First-principles data

formula  symmetry  system  functional  result  observed
monoclinic Pt3PdGeSi3  Pm, monoclinic  -  r²SCAN  density of states within about 0.2 eV of the Fermi energy 0.219 states/eV per atom  -
trigonal La2YLuO6  P3m1, trigonal  under an applied pressure of 1.5 GPa  GGA-PBE  average volume per atom 14.7 Å³/atom  -
monoclinic Hf5Nb3N8  P2/m, monoclinic  uniaxial strain ε = -0.5% along [100]  revPBE  density of states within about 0.4 eV of the Fermi energy 0.317 states/eV per atom  -
zincblende cadmium telluride  -  (001) biaxial strain, ε = -2%  PBE0  calculated E_g (direct) 2.051 eV  unstrained CdTe (zinc blende, F-43m): band gap 1.5 eV